Computed values

Task: estimate the HSE06 at r2SCAN's lattice result for a pair made of a manganese atom occupying a gallium lattice site and a beryllium interstitial in GaN (charge +1, Cs symmetry, local vibrational mode: the 3rd highest of 7, mostly of atoms other than the defect's Be, in a phonon gap) (remark: its lab check passed, but had no case like this).
Answer: harmonic wavenumber 517 cm-1

Task: estimate the HSE06 at r2SCAN's lattice result for N on O's site next to Si on La's site in hexagonal La2O3 in P-3m1 (charge -2, at a 6-fold site of O, C1 but nearly Cs symmetry, local vibrational mode: the 3rd highest of 3, mainly a stretch of O-Si) (remark: its lab check passed, but had no case like this).
Answer: harmonic wavenumber 608 cm-1